Calculated properties

aminated (001) facet of monoclinic HfO2 with bridge sites occupied by NH2 at 3.8 groups/nm² and OH at 3.8 groups/nm², reaction N-H* + MoO2Cl2 → N-MoO2Cl* + HCl at a full inhibitor layer of aniline (bound by aniline + NH2* → C6H6N* + NH3; 3.8 per nm²), less one molecule per cell,, in-plane cell area 1.06 nm², pressure of the gas 10 Pa by transition-state theory on ωB97M-V//r²SCAN+rVV10 (remark: not checked against measurements; an unconfirmed saddle; the slab has a lower form; with estimated vibrations) -> Arrhenius activation energy of the reaction from the adsorbed state (400 °C) 0.83 eV, log10 of the rate constant of the reaction from the adsorbed state in s⁻¹ (400 °C) 7.0, log10 of the reverse rate constant in s⁻¹ (400 °C) 9.1, log10 of the reaction probability per collision (400 °C) 0.0